DFT results

| Formula | System | Theory | Remark | Result |
|---|---|---|---|---|
| H–Ge(100)(2×1) with one Ge–H bond per dimer atom | band of the rock of CH3 bonded to N (the 2nd highest in wavenumber of 3 such; one mode per cell) at the reacting site after the step Ge-H* + SiMe3(NMe2) → Ge-NMe2* + SiHMe3, 1.3 nm² supercell | DFT (PBEsol) | not checked against measurements; the product may have lower forms; rough, from few k-points | in-plane IR intensity per cell (x + y) 55 km/mol |
| SiO2/Si(001) stack | O atom (bonded to 2 Si at 1.62 to 1.65 Å with an angle of 137°; 2.0 Å from the defect's centre; 1.9 Å into the amorphous SiO2 from the interface) at a Si dangling bond (backed by three O) with added F (charge 0; 2.9 Å into the amorphous SiO2 from the interface) in a stack | PBEsol ΔSCF on HSE06 geometries | atoms' shifts narrowly missed their lab check; one small model of the interface | O 1s binding energy shift relative to the average inside the defect-free amorphous SiO2 -0.29 eV; O 1s binding energy shift due to initial-state effects, relative to the line averaged over the interior of the amorphous SiO2 before the defect is introduced 0.26 eV; final-state relaxation component of the oxygen 1s photoemission shift from the average line inside the amorphous SiO2 before the defect is introduced -0.55 eV |